DFT results

With rev-vdW-DF2, we obtain for Sn₇CuO₈ in Cm, No. 8 a volume of 18.0 Å³/atom.

With MACE-MPA-0 (machine-learned potential), we obtain for BiP₄TaO₁₀ in Pc, No. 7 a formation energy of -1.88 eV/atom.

With DFT (PBE), we obtain for Ru5Co in P-3m1 a magnetic moment of 0.19 μB/atom.

Calculations on W4GaAlC2 in P-6m2 with SCAN (remark: doubtful: it includes the strain energy of another functional's geometry) yield a formation energy of 0.12 eV/atom.

Calculations on Fe₂PtPd₃Ni₂ in Pmm2, No. 25 (+1.6% biaxial strain in the (001) plane) with EAM (force field) yield an energy relative to the unstrained cell of 2.623 meV/atom and a mean in-plane stress, positive in tension of 1.918 GPa.

With DFT (PBEsol), we obtain for ordered Sc₀.₅In₀.₅N in R3̄m, No. 166 (-0.8% biaxial strain in the (0001) plane) a static dielectric constant of 40.3.

Calculations on a sheet of GaTe with RPBE yield an ionization potential of 5.19 eV.

With DFT (PBEsol), we obtain for ordered Zr₀.₂₅Ti₀.₇₅Se₂ in P4̄m2, No. 115 a volume of 22.4 Å³/atom.